La6ZrO12 (space group R-3); DFT-LDA; electronic density of states near the Fermi level (within about 0.4 eV) 1.006 states/eV per atom
TiAu4 (space group C2/m), Au-site Ni (Ni_Au), site fraction 1/24; vdW-DF3-opt1; electronic density of states near the Fermi level (within about 0.4 eV) 0.588 states/eV per atom